Calculated properties

tetragonal MnRh2Sb in I4/mmm / DFT (PBEsol) / magnetic moment per atom 1.0 μB/atom